Simulation summary

PBEsol gives NbNi2Cu [No. 123] (lattice fixed to that of NbIr2Cu) a total magnetic moment per atom of 0.42 Bohr magnetons per atom.